When one Ni atom adsorbed on the Ta(110) slab with an applied equibiaxial tensile strain of 3% is calculated with r2SCAN+rVV10, the minimum adatom–Ta distance at the TS of the lowest-barrier hop is 2.37 Å, the elevation above the unadsorbed surface's outermost atom at the activated state of the easiest hop is 1.78 Å, the Bader charge at the saddle point for the most favorable hop is -0.64 e and the abs(ms) of the adatom from Hirshfeld partitioning, saddle point of the lowest-barrier hop is 0.00 μ_B.
When one Zr atom adsorbed on the Ta-terminated side of a clean θ-TaN(0001) slab is calculated with rev-vdW-DF2, the minimum adatom–Ta distance at the TS of the lowest-barrier hop is 2.74 Å, the elevation above the unadsorbed surface's outermost atom at the activated state of the easiest hop is 2.23 Å, the Bader charge at the saddle point for the most favorable hop is 0.53 e and the abs(ms) of the adatom from Hirshfeld partitioning, saddle point of the lowest-barrier hop is 1.01 μ_B.